Simulation summary

With TASK, we obtain for C10H14N4O3 in P-1 (at 2 GPa) (remark: doubtful) a m_h* (harmonic average over directions) of 8.106 m0.

Calculations on HfY5N6 in C2/m (at 10 GPa) with PBEsol yield a calculated E_gap of 0.0 eV.